DFT results

Calculations on the dissociation step *Ru(C$_2$H$_5$)(CO)$_2$ → *Ru(CO)$_2$ + *C$_2$H$_5$ on the (0001) facet of Ru with harmonic transition-state theory on rev-vdW-DF2 (remark: this method missed its lab check on barriers; a ligand is bound by another atom than usual) yield a log10 of the backward rate constant in s⁻¹ (300 °C, per site at unit coverages) of 6.0.

With harmonic transition-state theory on rev-vdW-DF2, we obtain for WO$_2$Cl$_2$(a) + AlH$_2$(a) → AlH$_2$Cl(a) + WO$_2$Cl(a) on a W(110) surface (remark: this method missed its lab check on barriers; an earlier saddle may be higher) a log10 of the backward rate constant in s⁻¹ (300 °C, per site at unit coverages) of 4.7.